Calculated properties

PBE+D3(BJ) gives a zinc blende mercury selenide(110) slab (t$_{film}$ = 15.5 Å) (remark: doubtful: it includes the strain energy of another functional's geometry) a specific surface energy of 0.4 J m⁻².

PET-MAD-S 1.6 (machine-learned potential) predicts that a CsF$_{4}$H$_{2}$K(100) slab (I422) (t$_{film}$ = 11.9 Å) (remark: doubtful: the cells may differ in a second way, such as a distortion that only some of them made, so their differences needn't come from the stated change) has a specific surface energy of 0.1 J m⁻².